Calculated properties

[DFT-r2SCAN] RhAgTe4 (space group P2_1/c, No. 14): volume per atom = 25.6 Å3/atom
[DFT-HSE06] Cu2GaAlSe2S2 (space group C2): computed E_g^dir = 2.18 eV, computed E_g^SOC = 2.15 eV